First-principles data

Crystal & Space group & Case & Method & Surface energy per unit area [J m⁻²] \\
\hline
Rb4Au7Sn2 & R-3m & (01-12) surface, ending in Au over 2 Rb & r2SCAN meta-GGA & 0.38 \\